Simulation summary

potassium antimonide (space group P6₃/m) by PBE => ρ_calc 1.88 g/cm^3, energy of cohesion 1.71 eV atom⁻¹, electronic density of states at the Fermi level N(EF) 0.08 per eV per atom [lab value: K3Sb (hexagonal, P63/mmc): density = 2.35 g/cm³ (calculated density)]
Rb2 Ta1 Te6 Ti1 (space group P2/c) by PBEsol => ρ_calc 5.98 g/cm^3, electronic density of states at the Fermi level N(EF) 0.49 per eV per atom